TaSnSSe₃ (P3m1) was studied in HSE06+D3(BJ), where its volume per atom equals 22 Å3/atom.

Within PBEsol, Na₂InAsIBr₅ (P1) is found to have a calculated smallest valence-to-conduction band gap at the same k-point of 1.052 eV.